Task: estimate the LAK on r2SCAN geometries result for an O atom (bonded to 2 In and 2 Ga; 3.15 Å from the defect) at an O vacancy holding two H (charge +2; as one H on metal and a hydroxyl; the missing O was bonded to 2 Ga and 1 Zn; nearest metals Ga at 1.9 Å, Ga at 1.9 Å, Zn at 2.6 Å, In at 3.6 Å and Ga at 3.8 Å) in amorphous InGaZnO<sub>4</sub> with a low mass density of 5.24 g cm⁻³ (remark: such values missed their lab check; a learned potential made the glass).
Answer: ¹⁷O NMR quadrupolar coupling parameter C_Q 3.17 MHz